Q: What does r2SCAN give for Rb2Li2SeTe (P4mm)?
A: The formation energy from the elements is -1.32 eV per atom.

Q: What does vdW-DF3-opt2 give for Y2AuPd (Fm-3m)?
A: The formation energy from the elements is -0.90 eV per atom.

Q: What does PBEsol give for Ca2Zn2SiGe (P-6m2)?
A: The formation energy from the elements is -0.52 eV per atom.

Q: What does MACE-MPA-0 (machine-learned potential) give for Y2NiZnC (P4/mmm)?
A: The formation energy from the elements is -0.38 eV per atom.

Task: estimate the PBEsol result for YLu3S8 (P1).
Answer: formation energy from the elements -1.75 eV per atom

Task: estimate the r2SCAN result for CdSnO3 (Cmcm).
Answer: formation energy from the elements -1.57 eV per atom

Task: estimate the PET-OMat-S (machine-learned potential) result for CuHg2InSe4 (I-42m).
Answer: formation energy from the elements -0.32 eV per atom

Task: estimate the HSE06 result for Ti5W3 (P4/mmm).
Answer: formation energy from the elements 0.11 eV per atom

Q: What does r2SCAN+rVV10 give for La2RuCuC (P4/mmm)?
A: The formation energy from the elements is -0.21 eV per atom.

Q: What does PBEsol give for Zr6Ti4AgAu (I4/mmm)?
A: The formation energy from the elements is -0.10 eV per atom.

Task: estimate the rSCAN result for CsIrSe2 (R3m) (remark: doubtful: it includes the strain energy of another functional's geometry).
Answer: formation energy from the elements -0.70 eV per atom

Q: What does MACE-MPA-0 (machine-learned potential) give for CaCu2Si2N (I4/mmm)?
A: The formation energy from the elements is -0.51 eV per atom.